Computed values

An O atom (in C5HF6O2; bonded to C, and to Y of the surface; one of 2 alike) of reacted hexafluoroacetylacetone (enol) (split into C5HF6O2 (on Y) and H (on O)) on hydroxylated (111) surface of bixbyite-type Y2O3 with a bridging OH coverage of 3.1 nm⁻² (at a coverage of 0.52/nm²) was studied in r2SCAN on r2SCAN+rVV10 geometries (remark: other products may be lower), where its Bader charge of O (ground state) equals -1.22 e and its range of the initial-state O 1s shifts over the like atoms (highest less lowest) equals 0.09 eV.
Within r2SCAN, a defect pair of Ta substituting for Hf and an O-site vacancy in ordered Hf0.5Zr0.5O2 [#7] (polar orthorhombic phase, alternating Hf/Zr (001) layers, charge state -1, O site coordinated by 2 Hf (2.12–2.24 Å) and 2 Zr (2.15–2.26 Å)) (remark: the vacancy's electrons may be shared out unevenly) is found to have a Bader charge of O (one atom 3.1 Å from the defect's centre) of -1.37 e, a Bader charge of O (mean over 3 atoms 3.2 Å from the defect's centre) of -1.32 e, a Bader charge of O (one atom 3.5 Å from the defect's centre) of -1.33 e, a Bader charge of O (one atom 3.6 Å from the defect's centre) of -1.33 e, a Bader charge of O (one atom 3.7 Å from the defect's centre) of -1.33 e and a Bader charge of O (one atom 3.9 Å from the defect's centre) of -1.32 e.
A defect pair of Lu substituting for Hf and Cu in an interstitial position in baddeleyite-type HfO2 (net charge 0 e) was studied in r2SCAN, where its Bader charge of O (mean over 2 atoms 1.6 Å from the defect's centre) equals -1.29 e, its Bader charge of O (one atom 2.5 Å from the defect's centre) equals -1.31 e, its Bader charge of O (one atom 2.6 Å from the defect's centre) equals -1.36 e, its Bader charge of O (one atom 2.8 Å from the defect's centre) equals -1.37 e, its Bader charge of O (one atom 3.0 Å from the defect's centre, the lower in value of 2 sorts there) equals -1.37 e and its Bader charge of O (mean over 2 atoms 3.0 Å from the defect's centre, the higher in value of 2 sorts there) equals -1.31 e.
A surface O atom (bonded to Zn, and to Sn of the adsorbate; 0.5 Å above the adsorbate-free surface's top heavy atom) beside the adsorbed product of the step O-H* + SnBr4 → O-SnBr3* + HBr on (0001)-oriented wurtzite-phase ZnO, surface-hydroxylated to 5.6 bridging OH groups/nm² (at a coverage of 0.92/nm²) was studied in r2SCAN on r2SCAN+rVV10 geometries (remark: the slab has an unscreened polarization field; the product may have lower forms), where its Bader charge of O (ground state) equals -1.16 e and its Bader charge of O (with the core hole, counting its charge) equals -0.74 e.